## As3Ni2Ti4 [Amm2]
r2SCAN+rVV10 results
mass per unit volume: 6.91 g/cc
E_compound − E_competing phases: 21 meV per atom
E_coh: 5.18 eV/atom
density of states at the Fermi level: 0.57 per eV per atom

## CuNbTe2 [P21/m]
optB86b-vdW results
mass per unit volume: 7.67 g/cc
E_compound − E_competing phases: 29 meV per atom
density of states at the Fermi level: 0.34 per eV per atom

## Ba2Nb5O9 [P4/mmm]
r2SCAN results
mass per unit volume: 6.86 g/cc
E_compound − E_competing phases: -11 meV per atom
E_coh: 6.68 eV/atom
density of states at the Fermi level: 0.14 per eV per atom

## Ca2Cu2Ga [Immm]
r2SCAN results
mass per unit volume: 4.49 g/cc
E_compound − E_competing phases: -7 meV per atom
E_coh: 3.26 eV/atom
density of states at the Fermi level: 0.42 per eV per atom

## defect chalcopyrite mercury gallium telluride
r2SCAN results
mass per unit volume: 6.17 g/cc
E_compound − E_competing phases: -20 meV per atom
E_coh: 2.55 eV/atom
measured: density 6.42 g/cm³ (tetragonal defect chalcopyrite type, directly measured density)

## dysprosium aluminate perovskite
r2SCAN+rVV10 results
mass per unit volume: 7.84 g/cc
E_compound − E_competing phases: -28 meV per atom
measured: density 7.702 g/cm³ (perovskite, from unit-cell volume)

## GaLaOSe2 [Pca21]
r2SCAN results
mass per unit volume: 5.76 g/cc
E_compound − E_competing phases: -12 meV per atom
E_coh: 4.99 eV/atom

## O8Si3Sn [P3221]
r2SCAN results
mass per unit volume: 3.32 g/cc
E_compound − E_competing phases: 116 meV per atom
E_coh: 5.95 eV/atom

## InNaSe2 [R-3m]
r2SCAN+rVV10 results
mass per unit volume: 5.19 g/cc
E_compound − E_competing phases: -63 meV per atom
E_coh: 3.31 eV/atom

## HfSiSe (hafnium silicon selenide) [P4/nmm]
r2SCAN results
mass per unit volume: 8.23 g/cc
E_compound − E_competing phases: -38 meV per atom
E_coh: 5.65 eV/atom
density of states at the Fermi level: 0.16 per eV per atom
measured: density 8.65 g/cm³ (tetragonal, X-ray density)

## KPt2S3 [R-3m]
r2SCAN results
mass per unit volume: 6.27 g/cc
E_compound − E_competing phases: -49 meV per atom
E_coh: 4.32 eV/atom
measured: KPt2S3 (phase not stated): density 6.44 g/cm³ (288 K)

## CPbSc3 [Pm-3m]
r2SCAN results
mass per unit volume: 6.26 g/cc
E_compound − E_competing phases: -50 meV per atom
E_coh: 5.31 eV/atom
density of states at the Fermi level: 0.51 per eV per atom

## Zr2AsO2 [I4/mmm]
r2SCAN results
mass per unit volume: 6.62 g/cc
E_compound − E_competing phases: 125 meV per atom
E_coh: 6.64 eV/atom

## FeS8Ta4 [P63/mmc]
r2SCAN+rVV10 results
mass per unit volume: 7.43 g/cc
E_compound − E_competing phases: -10 meV per atom
E_coh: 6.03 eV/atom
density of states at the Fermi level: 0.37 per eV per atom

## InNNi3 [Pm-3m]
r2SCAN+rVV10 results
mass per unit volume: 9.05 g/cc
E_compound − E_competing phases: -46 meV per atom
E_coh: 4.61 eV/atom
density of states at the Fermi level: 0.30 per eV per atom

## FePt8 [I4/mmm]
r2SCAN results
mass per unit volume: 19.86 g/cc
E_compound − E_competing phases: -17 meV per atom
E_coh: 5.74 eV/atom
density of states at the Fermi level: 0.84 per eV per atom